Simulation summary

1. La-substituted wurtzite GaN (33.3% cation-site substitution), film orientation (0001), +3% biaxial strain, single quasi-random Ga32La16N48 supercell, mono-domain: LDA (remark: not checked against measurements) piezoelectric stress coefficient e33 1.31 C/m², piezoelectric stress coefficient e31 -0.81 C/m², piezoelectric stress coefficient e15 -0.52 C/m², effective thin-film piezoelectric coefficient e31,f -1.43 C/m²
2. TiN(111), with a full layer of O in the places of the next N, and H on one O in three, Al atom (bonded to 3 C, and to O of the surface) of intact adsorbed AlEt3, coverage 1.08 per nm²: PBEsol ΔSCF on r2SCAN+rVV10 geometries (remark: its lab check passed, but had no case like this; an idealized termination; its calibration, in a metal, may not carry over) Al 2p3/2 binding energy (referenced to the Fermi level, calibrated to one measured line) 72.50 eV
3. CCHCHCHC* dissociation to CCHCHCC* and H* on the Al/Ni-terminated NiAl(110) surface at a preadsorbed O coverage of 8.5 nm⁻², 0.94 nm² surface supercell: RPBE//rev-vdW-DF2 (remark: the layer rearranges into a higher form than its reference, and a lower one may exist; the surface itself rearranges) forward barrier E_a,fwd, referenced to the adsorbed reactant 2.79 eV, reverse reaction barrier with respect to separately adsorbed products 1.20 eV
4. gaseous pyrazine: CCSD(T)//ωB97X-D3(BJ) (remark: not checked against measurements; more diffuse functions might bind the anion more; the ion is at best metastable) vertical detachment energy of the anion 0.03 eV